Simulation summary

Sr4Cu2O7 [P21/c], at 600 K by DFT (r2SCAN) → frequency below which phonons contribute 50% of κL 62 cm-1, frequency below which phonons contribute 90% of κL 162 cm-1
C12H10MnN4O10 [C2/c] by r²SCAN+rVV10 → vib. free energy (50 K) 176 meV/atom, vib. free energy (100 K) 174 meV/atom, vib. free energy (200 K) 169 meV/atom, vib. free energy (298 K) 159 meV/atom, vib. free energy (600 K) 108 meV/atom, vib. free energy (1000 K) 0.0 meV/atom
orthorhombic In5As3Se3 [Pmm2, no. 25] by r²SCAN+rVV10 and r²SCAN → effective e33 along the optimum direction 0.22 C/m2, maximum longitudinal piezoelectric coefficient d33* 5.0 pC/N, maximum shear piezoelectric coefficient d 11.8 pC/N, absolute value of the hydrostatic piezoelectric charge coefficient 0.9 pC/N, largest longitudinal open-circuit electric field per unit uniaxial stress 46.4 mV m/N, maximum thickness-mode electromechanical coupling coefficient k_t² 0.6 %
rhombohedral SnTa3P6O24 [R3, no. 146] by PBEsol+U (remark: signs depend on the cell's orientation) → piezoelectric stress coefficient e11 0.04 C/m2, piezoelectric stress coefficient e14 0.07 C/m2, piezoelectric stress coefficient e15 -0.63 C/m2, piezoelectric stress coefficient e22 -0.08 C/m2, piezoelectric stress coefficient e31 0.09 C/m2, piezoelectric stress coefficient e33 0.03 C/m2
tetragonal palladium(II) oxide [P4_2/mmc, no. 131] by r²SCAN + spin-orbit coupling (remark: The undoped crystal's own electrons and holes change the coefficient by 10 μV/K or more up to 10²¹ per cm³ at 300 K, up to 10²¹ at 600 K and up to 10²¹ at 900 K, and the second set's often at heavier doping and lower temperature too. Those values hang on the overlap, and on giving electrons and holes the same relaxation time. r2SCAN can close a real gap) → intrinsic Seebeck coefficient at 300 K with DOS scattering -12 μV K⁻¹, intrinsic Seebeck coefficient at 600 K with DOS scattering -23 μV K⁻¹, intrinsic Seebeck coefficient at 900 K with DOS scattering -34 μV K⁻¹
rutile zinc fluoride, at T = 300 K by DFT (r2SCAN) → lattice thermal conductivity (κl) along [100] 7.0 W m-1 K-1, lattice contribution to the b-axis thermal conductivity 7.0 W m-1 K-1, κL along c 9.2 W m-1 K-1
double perovskite barium indium niobate, at T = 600 K by DFT (r2SCAN) → frequency below which phonons contribute 50% of κL 85 cm-1, frequency below which phonons contribute 90% of κL 247 cm-1
kiddcreekite (WSnCu6S8) by hybrid DFT (HSE06) → high-frequency relative permittivity 6.14, n 2.48, linear birefringence 0.000, sub-bandgap reflectance 0.181, electronic polarizability 47.6 Å³ per formula unit
hexagonal Na3La9O27B8 [P-62m, no. 189] by DFT (r2SCAN) → avg. on-site spring constant k of Na 41 N/m, avg. on-site spring constant k of La 199 N/m, avg. on-site spring constant k of B 620 N/m, avg. on-site spring constant k of O 274 N/m
WOCl4 [I4] by r²SCAN+rVV10 and r²SCAN → stiffness matrix element C16 1.6 GPa
Pd2In2O7 [Fd-3m] by DFT (r2SCAN) → largest ωLO among the polar modes 709 cm-1
tetragonal intermetallic Zr2Pt2AlBi [I-42d, no. 122], at T = 600 K by DFT (r2SCAN) → cutoff frequency for 50% of the phonon heat transport in 100 nm grains 55 cm-1, cutoff frequency for 90% of the phonon heat transport in 100 nm grains 99 cm-1